Calculated properties

Formula; Case; Method; Remark; a_iso(¹¹⁵In) [MHz]; A_min(¹¹⁵In) (hyperfine principal value of smallest magnitude) [MHz]; ¹¹⁵In HFCC (intermediate-magnitude principal component) [MHz]; A_max(¹¹⁵In) (hyperfine principal value of largest magnitude) [MHz]
amorphous InGaZnO4; "In atom (neighbours O at 2.09, 2.12, 2.21, 2.22, 2.24 and 2.25 Å; nearest metal Zn at 2.97 Å; 6.19 Å from the defect) at an O vacancy (charge +1; the missing O was bonded to 2 Ga and 1 Zn; nearest metals Ga at 2.3 Å, Zn at 2.7 Å, Ga at 3.2 Å, Ga at 3.3 Å and Zn at 3.5 Å)"; LAK on r²SCAN geometries; "not checked against measurements; a learned potential made the glass; the isotropic part lacks core polarization; this form is never the stable one in HSE06"; 27.6; 26.9; 27.2; 28.7
amorphous InZnO_x (In/Zn = 1/1); "In atom (neighbours O at 2.11, 2.21, 2.22, 2.51 and 2.60 Å; nearest metal Zn at 3.08 Å; 1.88 Å from the defect) with the most spin in its sphere at an O vacancy (charge +1; the missing O was bonded to 4 In; nearest metals In at 1.9 Å, In at 2.2 Å, In at 2.7 Å, In at 2.7 Å and Zn at 3.1 Å)"; r²SCAN; "not checked against measurements; a learned potential made the glass; it may ionize in a larger cell; this method's Ga and In couplings were 30 to 70% too small in two measured radicals; the isotropic part lacks core polarization; this form is never the stable one in HSE06"; 3485; 3432; 3434; 3588
amorphous indium gallium zinc oxide with an atomic ratio of In:Ga:Zn = 2:1:1; "In atom (neighbours O at 2.07, 2.09, 2.20, 2.23, 2.26 and 2.30 Å; nearest metal In at 3.17 Å; 2.73 Å from the defect) at interstitial H (charge 0; as H on metal; nearest metals Zn at 1.7 Å, In at 2.5 Å, Ga at 2.6 Å, In at 2.7 Å and In at 2.7 Å)"; LAK on r²SCAN geometries; "a learned potential made the glass; the isotropic part lacks core polarization; this form is never the stable one in HSE06"; -48.2; -46.8; -48.1; -49.8
amorphous InZnO_x (In/Zn = 5/1); "In atom (neighbours O at 2.04, 2.10, 2.17, 2.25, 2.25 and 2.34 Å; nearest metal Zn at 2.98 Å; 3.95 Å from the defect) at an O vacancy holding two H (charge +1; as two H on metals; the missing O was bonded to 4 In and 1 Zn; nearest metals Zn at 1.9 Å, In at 2.4 Å, In at 2.6 Å, In at 2.8 Å and In at 2.8 Å)"; HSE06 on r²SCAN geometries; "a learned potential made the glass; the structure isn't a minimum in HSE06; this method's Ga and In couplings were 30 to 70% too small in two measured radicals; the isotropic part lacks core polarization; this form is never the stable one in HSE06"; -20.2; -19.8; -20.1; -20.7
amorphous InZnO_x (In/Zn = 1/2); "In atom (neighbours O at 2.07, 2.12, 2.14, 2.19 and 2.24 Å; nearest metal Zn at 3.04 Å; 3.31 Å from the defect) at interstitial H (charge 0; as H on metal; nearest metals Zn at 1.7 Å, Zn at 1.8 Å, Zn at 2.5 Å, Zn at 3.1 Å and In at 3.3 Å)"; HSE06 on r²SCAN geometries; "a learned potential made the glass; the structure isn't a minimum in HSE06; this method's Ga and In couplings were 30 to 70% too small in two measured radicals; the isotropic part lacks core polarization; this form is never the stable one in HSE06"; -70.4; -69.2; -69.8; -72.3
amorphous indium gallium zinc oxide with an atomic ratio of In:Ga:Zn = 2:3:1; "In atom (neighbours O at 2.09, 2.10, 2.10 and 2.25 Å; nearest metal Ga at 3.21 Å; 2.03 Å from the defect) with the most spin in its sphere at an O vacancy holding one H (charge 0; as H on metal; the missing O was bonded to 2 In, 1 Ga and 1 Zn; nearest metals In at 1.9 Å, In at 2.0 Å, In at 2.6 Å, In at 2.8 Å and Ga at 3.4 Å)"; LAK on r²SCAN geometries; "not checked against measurements; a learned potential made the glass; the isotropic part lacks core polarization; this form is never the stable one in HSE06"; 1905; 1851; 1855; 2008
amorphous In-Ga-Zn oxide (In:Ga:Zn = 4:1:1); "In atom (neighbours O at 2.10, 2.11, 2.11, 2.20 and 2.35 Å; nearest metal In at 3.08 Å; 2.36 Å from the defect) at an O vacancy (charge +1; the missing O was bonded to 1 In, 1 Ga and 2 Zn; nearest metals Ga at 1.7 Å, Zn at 2.3 Å, In at 2.4 Å, Zn at 2.5 Å and Zn at 3.3 Å)"; HSE06 on r²SCAN geometries; "not checked against measurements; a learned potential made the glass; it may ionize in a larger cell; this method's Ga and In couplings were 30 to 70% too small in two measured radicals; the isotropic part lacks core polarization; this form is never the stable one in HSE06"; 433; 407; 408; 485
amorphous indium gallium zinc oxide with an atomic ratio of In:Ga:Zn = 3:1:2; "In atom (neighbours O at 2.10, 2.15, 2.17, 2.20, 2.21 and 2.21 Å; nearest metal Zn at 2.93 Å; 4.2 Å from the defect) at interstitial H (charge 0; as H on metal; nearest metals Zn at 1.7 Å, In at 2.6 Å, In at 2.7 Å, Zn at 3.0 Å and Ga at 3.0 Å)"; LAK on r²SCAN geometries; "a learned potential made the glass; the structure isn't a minimum in HSE06; the isotropic part lacks core polarization; this form is never the stable one in HSE06"; 16.6; 13.3; 13.8; 22.7
amorphous InZnO_x (In/Zn = 1/3); "In atom (neighbours O at 2.09, 2.12, 2.14, 2.19 and 2.23 Å; nearest metal Zn at 2.98 Å; 2.37 Å from the defect) at an O vacancy holding one H (charge 0; as H on metal; the missing O was bonded to 2 In and 2 Zn; nearest metals Zn at 2.0 Å, In at 2.1 Å, In at 2.4 Å, Zn at 3.0 Å and Zn at 3.1 Å)"; LAK on r²SCAN geometries; "not checked against measurements; a learned potential made the glass; the isotropic part lacks core polarization; this form is never the stable one in HSE06"; -20.8; -20.3; -20.5; -21.7
amorphous indium gallium zinc oxide with an atomic ratio of In:Ga:Zn = 1:1:2; "In atom (neighbours O at 2.05, 2.12, 2.19, 2.22, 2.26 and 2.35 Å; nearest metal Zn at 3.02 Å; 4.73 Å from the defect) at an O vacancy (charge +1; the missing O was bonded to 2 In and 2 Zn; nearest metals Zn at 1.9 Å, In at 2.0 Å, In at 2.5 Å, Zn at 3.0 Å and Ga at 3.4 Å)"; HSE06 on r²SCAN geometries; "not checked against measurements; a learned potential made the glass; this method's Ga and In couplings were 30 to 70% too small in two measured radicals; the isotropic part lacks core polarization; this form is never the stable one in HSE06"; 87.4; 84.6; 85.2; 92.2
amorphous indium gallium zinc oxide with an atomic ratio of In:Ga:Zn = 4:2:3; "In atom (neighbours O at 2.07, 2.09, 2.11 and 2.18 Å; nearest metal Zn at 3.25 Å; 2.33 Å from the defect) at an O vacancy (charge +1; the missing O was bonded to 1 In, 1 Ga and 1 Zn; nearest metals Ga at 1.7 Å, In at 2.3 Å, Zn at 2.4 Å, In at 2.9 Å and Zn at 3.2 Å)"; HSE06 on r²SCAN geometries; "not checked against measurements; a learned potential made the glass; it may ionize in a larger cell; this method's Ga and In couplings were 30 to 70% too small in two measured radicals; the isotropic part lacks core polarization; this form is never the stable one in HSE06"; 302; 287; 288; 332
amorphous indium gallium zinc oxide with an atomic ratio of In:Ga:Zn = 1:2:1; "In atom (neighbours O at 2.10, 2.10, 2.15, 2.29 and 2.52 Å; nearest metal Ga at 2.90 Å; 4.45 Å from the defect) at an O vacancy holding one H (charge 0; as H on metal; the missing O was bonded to 1 In, 1 Ga and 1 Zn; nearest metals In at 2.0 Å, Zn at 2.1 Å, Ga at 2.5 Å, Ga at 3.2 Å and Zn at 3.5 Å)"; HSE06 on r²SCAN geometries; "not checked against measurements; a learned potential made the glass; this method's Ga and In couplings were 30 to 70% too small in two measured radicals; the isotropic part lacks core polarization; this form is never the stable one in HSE06"; 1365; 1304; 1308; 1482
amorphous InGaO_x (In/Ga = 2/1); "In atom (neighbours O at 2.07, 2.14, 2.15 and 2.22 Å; nearest metal Ga at 3.05 Å; 2.13 Å from the defect) with the most spin in its sphere at an O vacancy (charge +1; the missing O was bonded to 4 In; nearest metals In at 2.1 Å, In at 2.2 Å, In at 2.4 Å, In at 2.5 Å and Ga at 3.4 Å)"; LAK on r²SCAN geometries; "not checked against measurements; a learned potential made the glass; it may ionize in a larger cell; the isotropic part lacks core polarization; this form is never the stable one in HSE06"; 1510; 1467; 1472; 1590
amorphous indium gallium zinc oxide with an atomic ratio of In:Ga:Zn = 2:1:2; "In atom (neighbours O at 2.12, 2.16, 2.18, 2.19, 2.19 and 2.51 Å; nearest metal Zn at 2.99 Å; 3.95 Å from the defect) at an O vacancy holding one H (charge 0; as H on metal; the missing O was bonded to 2 In and 1 Ga; nearest metals Ga at 1.6 Å, In at 1.8 Å, In at 3.2 Å, Ga at 3.2 Å and Zn at 3.5 Å)"; LAK on r²SCAN geometries; "not checked against measurements; a learned potential made the glass; the isotropic part lacks core polarization; this form is never the stable one in HSE06"; -41.4; -40.2; -41.0; -42.9